Computed values

| Formula | Functional | Remark | Result |
|---|---|---|---|
| amorphous Zr72Al16Cu12 | r2SCAN | a learned potential made the glass | gravimetric density 6.217 g cm⁻³; average coordination number Z 12.2; average bond length 3.080 Å; formation energy per atom (E_form) -0.0944 eV/atom |
| glassy Hf-Al-Zr-O (cation ratio Hf:Al:Zr = 39:32:29) | r2SCAN+rVV10 | a learned potential made the glass | gravimetric density 6.630 g cm⁻³; tensile modulus 141 GPa; average coordination number of the cations 5.87; average bond length 2.042 Å; formation energy per atom (E_form) -3.55 eV/atom |